{"compound": "ScSe2", "space_group": "C2/m", "method": "r2SCAN+SOC", "spin splitting ΔEVB [meV]": 0.00, "linear spin-splitting coefficient for holes [eV Å]": 0.00, "conduction-band spin splitting Δc [meV]": 0.00, "conduction-band spin-splitting coefficient α [eV Å]": 0.00}
{"compound": "Ti3InN", "space_group": "Cmmm", "method": "r²SCAN", "formation enthalpy [eV per atom]": -0.97}
{"compound": "Tl2CuSnBr5", "space_group": "Cmc21", "method": "r2SCAN+rVV10", "formation enthalpy [eV per atom]": -0.78}
{"compound": "Al2Ge2O7", "space_group": "C2/c", "method": "r²SCAN", "second-order elastic constant C44 [GPa]": 77.7, "second-order elastic constant C55 [GPa]": 70.8, "second-order elastic constant C66 [GPa]": 64.7, "second-order elastic constant C15 [GPa]": -2.4, "second-order elastic constant C25 [GPa]": 7.4, "second-order elastic constant C35 [GPa]": -19.7}
{"compound": "Ba4AgGa3", "space_group": "Pmm2", "method": "r²SCAN", "Fermi-level density of states [per eV per atom]": 0.91}
{"compound": "ZnGa2AlAs4", "space_group": "I-42m", "method": "r²SCAN", "reflectivity (450 nm) [%]": 31, "reflectivity (550 nm) [%]": 21, "reflectivity (633 nm) [%]": 15, "reflectivity (650 nm) [%]": 14}
{"compound": "Sr2CaTeO6", "space_group": "R-3", "method": "r²SCAN", "mean atoms-in-molecules (AIM) charge on Sr [e]": 1.64, "mean atoms-in-molecules (AIM) charge on Ca [e]": 1.58, "mean atoms-in-molecules (AIM) charge on Te [e]": 3.44, "mean atoms-in-molecules (AIM) charge on O [e]": -1.38}
{"compound": "Pd3GeAs", "space_group": "Pmc2_1", "method": "r²SCAN", "Pd–As nearest-neighbor distance [Å]": 2.44, "Pd–Ge nearest-neighbor distance [Å]": 2.44}
{"compound": "YMnSb3", "space_group": "Pbcm", "method": "r²SCAN", "Mn–Sb nearest-neighbor distance [Å]": 2.72, "first-neighbor distance r(Sb–Sb) [Å]": 3.04, "Y–Sb nearest-neighbor distance [Å]": 3.22}
{"compound": "Li2PbGeSe2S2", "space_group": "C2", "method": "r2SCAN shifted to the HSE06 gap+SOC", "long-wavelength limit of the optical refractive index n∞": 2.70, "high-frequency dielectric constant": 7.29, "RI at 589 nm": 3.20, "optical birefringence (λ → ∞)": 0.122, "optical birefringence at 589 nm": 0.403, "photon energy at which the direct absorption coefficient reaches 1 μm⁻¹ [eV]": 2.09}
{"compound": "milotaite (PdSbSe)", "method": "r²SCAN", "mean atoms-in-molecules (AIM) charge on Pd [e]": -0.18, "mean atoms-in-molecules (AIM) charge on Sb [e]": 0.69, "mean atoms-in-molecules (AIM) charge on Se [e]": -0.51}
{"compound": "Ti6GeTe2", "space_group": "P-62m", "method": "r²SCAN", "electric field gradient (EFG) Vzz at germanium nuclei [×10²¹ V/m²]": -5.73, "Ge-site field-gradient asymmetry parameter": 0.00, "magnitude of e²qQ/h at the Ge site [MHz]": 27.2, "highest-frequency Ge NQR line [MHz]": 4.53, "electric field gradient (EFG) Vzz at tellurium nuclei [×10²¹ V/m²]": -1.20, "Te-site field-gradient asymmetry parameter": 0.00}
{"compound": "Y5Zr4Co4", "space_group": "I4/m", "method": "r²SCAN", "d ln μ/d ln V of the magnetic moment μ": 1.74, "bulk modulus under hydrostatic loading [GPa]": 71.3}
{"compound": "NiZr4(PO4)6", "space_group": "Pc", "method": "r2SCAN+U", "average volume of nickel atoms by Bader partitioning [Å3]": 11.1, "average volume of zirconium atoms by Bader partitioning [Å3]": 10.2, "average volume of phosphorus atoms by Bader partitioning [Å3]": 2.8, "average volume of oxygen atoms by Bader partitioning [Å3]": 17.0}
{"compound": "LiSn", "space_group": "P2/m", "method": "r²SCAN", "shear modulus [GPa]": 21.8, "Young's modulus of elasticity [GPa]": 54.8, "negative ratio of transverse to axial strain": 0.26, "volumetric mass density [g cm⁻³]": 5.07, "bulk modulus under hydrostatic loading [GPa]": 37.3, "universal anisotropy index A^U": 0.18}
{"compound": "Sr3(SeO3)2Cl2", "space_group": "C2", "method": "r²SCAN", "theoretical band gap [eV]": 4.70}
{"compound": "ordered KBa0.5Ca0.5Cl3", "space_group": "P2_1/c", "method": "r2SCAN+rVV10", "Ca–Cl nearest-neighbor distance [Å]": 2.71, "Ba–Cl nearest-neighbor distance [Å]": 3.02, "K–Cl nearest-neighbor distance [Å]": 3.10}
{"compound": "Nb12ZnSn3", "space_group": "Pmmm", "method": "r²SCAN", "partial DOS of Nb 4d states at EF per eV and Nb atom": 1.63, "partial DOS of Zn 3d states at EF per eV and Zn atom": 0.067, "partial DOS of Sn 5s states at EF per eV and Sn atom": 0.034, "partial DOS of Sn 5p states at EF per eV and Sn atom": 0.38}
{"compound": "Rb2SeOF4", "space_group": "Cmcm", "method": "r²SCAN", "Se–O nearest-neighbor distance [Å]": 1.61, "Se–F nearest-neighbor distance [Å]": 1.99, "Rb–F nearest-neighbor distance [Å]": 2.77}
{"compound": "ordered LiTlSe1.5S0.5", "space_group": "C2", "method": "r2SCAN+rVV10", "mean atoms-in-molecules (AIM) charge on Li [e]": 0.88, "mean atoms-in-molecules (AIM) charge on Tl [e]": 0.81, "mean atoms-in-molecules (AIM) charge on Se [e]": -0.80, "mean atoms-in-molecules (AIM) charge on S [e]": -0.96}
{"compound": "Ca2HgAs2", "space_group": "Cmc2_1", "method": "r2SCAN+SOC", "SO split-off energy [eV]": 0.25, "spin splitting ΔEVB [meV]": 0.00, "linear spin-splitting coefficient for holes [eV Å]": 0.26, "conduction-band spin splitting Δc [meV]": 0.00, "conduction-band spin-splitting coefficient α [eV Å]": 0.10}
{"compound": "Nb2O3F3", "space_group": "R-3m", "method": "r²SCAN", "average volume of niobium atoms by Bader partitioning [Å3]": 9.8, "average volume of oxygen atoms by Bader partitioning [Å3]": 16.6, "average volume of fluorine atoms by Bader partitioning [Å3]": 15.5}
{"compound": "Sr2SnI6", "space_group": "C2/m", "method": "r²SCAN", "r²SCAN energy gap without spin-orbit interaction [eV]": 2.64}
{"compound": "kyawthuite (BiSbO4)", "method": "r²SCAN", "electric field gradient (EFG) Vzz at bismuth nuclei [×10²¹ V/m²]": 14.4, "Bi-site field-gradient asymmetry parameter": 0.46, "magnitude of e²qQ/h at the Bi site [MHz]": 147, "highest-frequency Bi NQR line [MHz]": 24.0, "electric field gradient (EFG) Vzz at antimony nuclei [×10²¹ V/m²]": -7.84, "Sb-site field-gradient asymmetry parameter": 0.65}